Simulation summary

Task: estimate the r²SCAN+rVV10 result for amorphous (Ta₂O₅)₀.₇₉(Ga₂O₃)₀.₂₁ (remark: a learned potential made the glass; this method failed its lab check; its conductivities tend to be low).
Answer: κ_AF at 100 K 0.350 W m⁻¹ K⁻¹, κ_AF at 150 K 0.467 W m⁻¹ K⁻¹, κ_AF at 200 K 0.553 W m⁻¹ K⁻¹, κ_AF at 250 K 0.617 W m⁻¹ K⁻¹, κ_AF at 400 K 0.728 W m⁻¹ K⁻¹ and κ_AF at 500 K 0.766 W m⁻¹ K⁻¹

Q: What does r²SCAN+rVV10 give for amorphous (ZrO₂)₀.₆₃₉(Al₂O₃)₀.₁₉₇(Ta₂O₅)₀.₁₆₃ (remark: a learned potential made the glass; this method failed its lab check; its conductivities tend to be low)?
A: The κ_AF at 600 K is 1.11 W m⁻¹ K⁻¹.

Q: What does r²SCAN+rVV10 give for amorphous (TiO₂)₀.₇₅₈(Bi₂O₃)₀.₂₄₂ (remark: a learned potential made the glass; this method failed its lab check; its conductivities tend to be low)?
A: The κ_AF at 600 K is 0.963 W m⁻¹ K⁻¹.

Q: What does r²SCAN+rVV10 give for amorphous Ge₃₆Si₁₇As₁₆Te₃₁ (at.%) (remark: a learned potential made the glass; this method failed its lab check; its conductivities tend to be low)?
A: The κ_AF at 600 K is 0.179 W m⁻¹ K⁻¹.

Task: estimate the r²SCAN+rVV10 result for amorphous (SiO₂)₀.₃₃₃(SnO₂)₀.₃₃₃(In₂O₃)₀.₁₄₉(ZnO)₀.₁₈₄ (remark: a learned potential made the glass; this method failed its lab check; its conductivities tend to be low).
Answer: κ_AF at 600 K 0.768 W m⁻¹ K⁻¹

Task: estimate the r²SCAN+rVV10 result for amorphous Hf78La22 oxynitride with 44% N (remark: a learned potential made the glass; this method failed its lab check; its conductivities tend to be low).
Answer: κ_AF at 600 K 0.873 W m⁻¹ K⁻¹

Q: What does r²SCAN+rVV10 give for amorphous (Al₂O₃)₀.₃₃₃(TiO₂)₀.₆₆₇ (remark: a learned potential made the glass; this method failed its lab check; its conductivities tend to be low)?
A: The κ_AF at 100 K is 0.527 W m⁻¹ K⁻¹, the κ_AF at 150 K is 0.826 W m⁻¹ K⁻¹, the κ_AF at 200 K is 1.05 W m⁻¹ K⁻¹, the κ_AF at 250 K is 1.22 W m⁻¹ K⁻¹, the κ_AF at 400 K is 1.50 W m⁻¹ K⁻¹ and the κ_AF at 500 K is 1.59 W m⁻¹ K⁻¹.

Q: What does r²SCAN+rVV10 give for amorphous As25Te49Se26 (remark: a learned potential made the glass; this method failed its lab check; its conductivities tend to be low)?
A: The κ_AF at 600 K is 0.134 W m⁻¹ K⁻¹.

Task: estimate the r²SCAN+rVV10 result for amorphous Ge₂₅Sb₂₀Se₅₅ (at.%) (remark: a learned potential made the glass; this method failed its lab check; its conductivities tend to be low).
Answer: κ_AF at 600 K 0.158 W m⁻¹ K⁻¹

Q: What does r²SCAN+rVV10 give for amorphous Ge26Sb17Se57 (remark: a learned potential made the glass; this method failed its lab check; its conductivities tend to be low)?
A: The κ_AF at 600 K is 0.162 W m⁻¹ K⁻¹.

Q: What does r²SCAN+rVV10 give for amorphous (Al₂O₃)₀.₅₄(B₂O₃)₀.₄₆ (remark: a learned potential made the glass; this method failed its lab check; its conductivities tend to be low)?
A: The κ_AF at 600 K is 1.21 W m⁻¹ K⁻¹.

Task: estimate the r²SCAN+rVV10 result for amorphous SnO₂–ZnO (65 mol% SnO₂, 35 mol% ZnO) (remark: a learned potential made the glass; this method failed its lab check; its conductivities tend to be low).
Answer: κ_AF at 600 K 0.933 W m⁻¹ K⁻¹

Q: What does r²SCAN+rVV10 give for amorphous Hf74Si19Al7 oxide (remark: a learned potential made the glass; this method failed its lab check; its conductivities tend to be low)?
A: The κ_AF at 600 K is 0.842 W m⁻¹ K⁻¹.

Task: estimate the r²SCAN+rVV10 result for amorphous (PbO)₀.₃₈₇(La₂O₃)₀.₀₇₅(TeO₂)₀.₅₃₈ (remark: a learned potential made the glass; this method failed its lab check; its conductivities tend to be low).
Answer: κ_AF at 600 K 0.430 W m⁻¹ K⁻¹

Q: What does r²SCAN+rVV10 give for amorphous Zn50In40Sn10 oxide (remark: a learned potential made the glass; this method failed its lab check; its conductivities tend to be low)?
A: The κ_AF at 100 K is 0.449 W m⁻¹ K⁻¹, the κ_AF at 150 K is 0.580 W m⁻¹ K⁻¹, the κ_AF at 200 K is 0.669 W m⁻¹ K⁻¹, the κ_AF at 250 K is 0.730 W m⁻¹ K⁻¹, the κ_AF at 400 K is 0.819 W m⁻¹ K⁻¹ and the κ_AF at 500 K is 0.846 W m⁻¹ K⁻¹.

Q: What does r²SCAN+rVV10 give for amorphous Si69Mg31 oxynitride with 25% N (remark: a learned potential made the glass; this method failed its lab check; its conductivities tend to be low)?
A: The κ_AF at 100 K is 0.500 W m⁻¹ K⁻¹, the κ_AF at 150 K is 0.743 W m⁻¹ K⁻¹, the κ_AF at 200 K is 0.915 W m⁻¹ K⁻¹, the κ_AF at 250 K is 1.04 W m⁻¹ K⁻¹, the κ_AF at 400 K is 1.25 W m⁻¹ K⁻¹ and the κ_AF at 500 K is 1.32 W m⁻¹ K⁻¹.

Task: estimate the r²SCAN+rVV10 result for amorphous La39Ti37Si24 oxide (remark: a learned potential made the glass; this method failed its lab check; its conductivities tend to be low).
Answer: κ_AF at 100 K 0.385 W m⁻¹ K⁻¹, κ_AF at 150 K 0.526 W m⁻¹ K⁻¹, κ_AF at 200 K 0.624 W m⁻¹ K⁻¹, κ_AF at 250 K 0.694 W m⁻¹ K⁻¹, κ_AF at 400 K 0.808 W m⁻¹ K⁻¹ and κ_AF at 500 K 0.845 W m⁻¹ K⁻¹

Q: What does r²SCAN+rVV10 give for amorphous (Ta₂O₅)₀.₅₀₄(SiO₂)₀.₄₉₆ (remark: a learned potential made the glass; this method failed its lab check; its conductivities tend to be low)?
A: The κ_AF at 600 K is 0.729 W m⁻¹ K⁻¹.

Q: What does r²SCAN+rVV10 give for amorphous Si₆₄H₂₅C₁₁ (2.160 g/cm3) (remark: a learned potential made the glass; the alloy has partly unmixed; this method failed its lab check; its conductivities tend to be low)?
A: The κ_AF at 100 K is 0.370 W m⁻¹ K⁻¹, the κ_AF at 150 K is 0.486 W m⁻¹ K⁻¹, the κ_AF at 200 K is 0.553 W m⁻¹ K⁻¹, the κ_AF at 250 K is 0.594 W m⁻¹ K⁻¹, the κ_AF at 400 K is 0.649 W m⁻¹ K⁻¹ and the κ_AF at 500 K is 0.664 W m⁻¹ K⁻¹.

Q: What does r²SCAN+rVV10 give for amorphous Ga₂O₃–In₂O₃ (57 mol% Ga₂O₃, 43 mol% In₂O₃) (remark: a learned potential made the glass; this method failed its lab check; its conductivities tend to be low)?
A: The κ_AF at 600 K is 0.936 W m⁻¹ K⁻¹.

Q: What does r²SCAN+rVV10 give for amorphous Si₅₆N₄₄ (2.608 g/cm3) (remark: a learned potential made the glass; this method failed its lab check; its conductivities tend to be low)?
A: The κ_AF at 600 K is 1.20 W m⁻¹ K⁻¹.

Task: estimate the r²SCAN+rVV10 result for amorphous Ge35Te50Se15 (remark: a learned potential made the glass; this method failed its lab check; its conductivities tend to be low).
Answer: κ_AF at 600 K 0.143 W m⁻¹ K⁻¹

Task: estimate the r²SCAN+rVV10 result for amorphous Sb25As5Te45Se25 (remark: a learned potential made the glass; this method failed its lab check; its conductivities tend to be low).
Answer: κ_AF at 100 K 0.138 W m⁻¹ K⁻¹, κ_AF at 150 K 0.143 W m⁻¹ K⁻¹, κ_AF at 200 K 0.146 W m⁻¹ K⁻¹, κ_AF at 250 K 0.147 W m⁻¹ K⁻¹, κ_AF at 400 K 0.148 W m⁻¹ K⁻¹ and κ_AF at 500 K 0.148 W m⁻¹ K⁻¹

Task: estimate the r²SCAN+rVV10 result for amorphous Si₂₃As₂₆Te₅₁ (at.%) (remark: a learned potential made the glass; this method failed its lab check; its conductivities tend to be low).
Answer: κ_AF at 100 K 0.109 W m⁻¹ K⁻¹, κ_AF at 150 K 0.114 W m⁻¹ K⁻¹, κ_AF at 200 K 0.117 W m⁻¹ K⁻¹, κ_AF at 250 K 0.118 W m⁻¹ K⁻¹, κ_AF at 400 K 0.120 W m⁻¹ K⁻¹ and κ_AF at 500 K 0.120 W m⁻¹ K⁻¹

Q: What does r²SCAN+rVV10 give for amorphous Si66C34 at 2.531 g/cm³ (remark: a learned potential made the glass; this method failed its lab check; its conductivities tend to be low)?
A: The κ_AF at 600 K is 0.996 W m⁻¹ K⁻¹.

Task: estimate the r²SCAN+rVV10 result for amorphous C₄₃H₃₂Si₁₅B₁₀ (2.327 g/cm3) (remark: a learned potential made the glass; this method failed its lab check; its conductivities tend to be low).
Answer: κ_AF at 100 K 0.383 W m⁻¹ K⁻¹, κ_AF at 150 K 0.607 W m⁻¹ K⁻¹, κ_AF at 200 K 0.778 W m⁻¹ K⁻¹, κ_AF at 250 K 0.908 W m⁻¹ K⁻¹, κ_AF at 400 K 1.14 W m⁻¹ K⁻¹ and κ_AF at 500 K 1.22 W m⁻¹ K⁻¹

Q: What does r²SCAN+rVV10 give for amorphous Ga₃₀Ge₃₉Se₃₁ (at.%) (remark: a learned potential made the glass; this method failed its lab check; its conductivities tend to be low)?
A: The κ_AF at 100 K is 0.256 W m⁻¹ K⁻¹, the κ_AF at 150 K is 0.284 W m⁻¹ K⁻¹, the κ_AF at 200 K is 0.297 W m⁻¹ K⁻¹, the κ_AF at 250 K is 0.303 W m⁻¹ K⁻¹, the κ_AF at 400 K is 0.310 W m⁻¹ K⁻¹ and the κ_AF at 500 K is 0.312 W m⁻¹ K⁻¹.

Task: estimate the r²SCAN+rVV10 result for amorphous B₅₉N₃₀H₁₁ (1.821 g/cm3) (remark: a learned potential made the glass; this method failed its lab check; its conductivities tend to be low).
Answer: κ_AF at 100 K 0.351 W m⁻¹ K⁻¹, κ_AF at 150 K 0.566 W m⁻¹ K⁻¹, κ_AF at 200 K 0.769 W m⁻¹ K⁻¹, κ_AF at 250 K 0.947 W m⁻¹ K⁻¹, κ_AF at 400 K 1.32 W m⁻¹ K⁻¹ and κ_AF at 500 K 1.47 W m⁻¹ K⁻¹

Q: What does r²SCAN+rVV10 give for amorphous Al₀.₉Mg₀.₁O₀.₅₈N₀.₅₈ (remark: a learned potential made the glass; this method failed its lab check; its conductivities tend to be low)?
A: The κ_AF at 600 K is 1.84 W m⁻¹ K⁻¹.

Task: estimate the r²SCAN+rVV10 result for amorphous Si₁₇Te₅₆Se₂₇ (at.%) (remark: a learned potential made the glass; this method failed its lab check; its conductivities tend to be low).
Answer: κ_AF at 600 K 0.121 W m⁻¹ K⁻¹

Q: What does r²SCAN+rVV10 give for amorphous O₆₀Ba₂₀Ti₂₀ (remark: a learned potential made the glass; this method failed its lab check; its conductivities tend to be low)?
A: The κ_AF at 100 K is 0.316 W m⁻¹ K⁻¹, the κ_AF at 150 K is 0.394 W m⁻¹ K⁻¹, the κ_AF at 200 K is 0.448 W m⁻¹ K⁻¹, the κ_AF at 250 K is 0.488 W m⁻¹ K⁻¹, the κ_AF at 400 K is 0.554 W m⁻¹ K⁻¹ and the κ_AF at 500 K is 0.576 W m⁻¹ K⁻¹.

Q: What does r²SCAN+rVV10 give for amorphous Si₃₄Te₂₉Se₃₇ (at.%) (remark: a learned potential made the glass; this method failed its lab check; its conductivities tend to be low)?
A: The κ_AF at 100 K is 0.118 W m⁻¹ K⁻¹, the κ_AF at 150 K is 0.129 W m⁻¹ K⁻¹, the κ_AF at 200 K is 0.135 W m⁻¹ K⁻¹, the κ_AF at 250 K is 0.138 W m⁻¹ K⁻¹, the κ_AF at 400 K is 0.143 W m⁻¹ K⁻¹ and the κ_AF at 500 K is 0.145 W m⁻¹ K⁻¹.